| Formula | Case | Functional | Remark | Highest occupied level of the slab (before the step, relative to vacuum) [eV] | Lowest unoccupied level of the slab (before the step, relative to vacuum) [eV] |
|---|---|---|---|---|---|
| α-cristobalite SiO2(101) with a single-silanol density of 4.9 nm⁻² | reaction In-O-H* + SiCl4 → In-O-SiCl3* + HCl (next cycle's ligand exchange; following O-H* + InMe3 → O-InMe2* + CH4 and then O-InMe2* + H2O → O-InMe(OH)* + CH4 and then O-InMe(OH)* + H2O → O-In(OH)2* + CH4; the grafted In is bonded to one O and one OH of the surface), 1.63 nm² surface cell | r2SCAN+rVV10 | the starting surface has a lower form | -7.62 | -2.60 |